Computed values

## amorphous InGaZnO₄ cooled from the melt at 270 K/ps, In atom (bonded to 5 O; to 6 O without the defect; 3.61 Å from the defect) at interstitial H (charge -1; as a hydroxyl; nearest metals Zn at 2.4 Å, Ga at 2.4 Å, Ga at 2.5 Å, In at 2.7 Å and Zn at 2.7 Å)
DFT (r2SCAN) results
remark: such values missed their lab check, which had only other elements; a learned potential made the glass; the structure isn't a minimum in HSE06; it may ionize in a larger cell; metals trap two of the electrons, and in HSE06 such forms are almost never as stable as charge +1; the sign means little, as η is near 1
C_Q(¹¹⁵In): 246 MHz
quadrupole asymmetry parameter η: 0.90